DFT results

Ba$_{10}$Ir$_3$O$_{20}$ (C2) by PBEsol → formation enthalpy -2.08 eV/atom
Fe$_2$O$_5$Ti (Pm) by r²SCAN+U → rigidity modulus 23 GPa, E-modulus 64 GPa
Co$_3$Rh$_5$ (P6$_3$/mmc) by r2SCAN → maximum on-site magnetic moment 2.19 Bohr magnetons, volume magnetization μ$_{0M}$ 0.00 T, abs(P(E$_F$)) 0.00 %, energy by which FM order is favored over the best competing order -14 meV per magnetic atom
AsMnNi (P4/nmm) by r2SCAN → rigidity modulus 42 GPa, E-modulus 112 GPa
ZnPd2SiO5 (P2/m) by r2SCAN → formation enthalpy -1.53 eV/atom
Sc3MoN5 (C2/m) by r2SCAN → density 4.87 g cm⁻³, formation energy ΔE$_{cp}$ relative to the most competing phases 74 meV per atom, cohesive energy of the solid 6.16 eV/atom, DOS(E$_F$) 0.16 per eV per atom
CrO$_4$W (Cmmm) by r²SCAN+U → spin-spiral energy gain over the lowest collinear state 0.0 meV per magnetic atom, spin rotation per unit length along the spiral propagation direction 0 ° per nm, spin-spiral turn angle between the closest neighbors that turn, measured from collinear alignment 0.00 degrees, proportion of the spin-twist energy penalty cancelled by competing interactions 45 %
PdSb$_3$V$_3$ (P2$_1$/c) by r²SCAN+rVV10 → atomic volume 19.3 Å^3/atom
Pd2CaBaO5 (P-1) by r2SCAN → formation enthalpy -1.70 eV/atom
BaCdPF (P63mc), (10-10) surface by r2SCAN → surface energy γ 0.53 J/m2
MgCrSi (P4/nmm) by r2SCAN → rigidity modulus 50 GPa, E-modulus 124 GPa
As$_2$Ca$_2$Ni (C2/m), spin-restricted by r2SCAN → formation enthalpy -1.00 eV/atom
Ni$_2$O$_4$Zr (P$\bar{4}$m2) by r²SCAN+U → formation enthalpy -2.29 eV/atom
Hf$_3$Na$_5$Te$_{14}$Ti$_4$ (R$\bar{3}$m) by r2SCAN → density 5.92 g cm⁻³, formation energy ΔE$_{cp}$ relative to the most competing phases 26 meV per atom, cohesive energy of the solid 3.87 eV/atom, DOS(E$_F$) 0.23 per eV per atom
Ga$_2$O$_5$Sr$_2$ (Pbca) by r²SCANh → theoretical band gap 4.66 eV
Mo9Si (P-4m2), no spin by r2SCAN → density 9.63 g cm⁻³, cohesive energy of the solid 5.58 eV/atom, DOS(E$_F$) 0.50 per eV per atom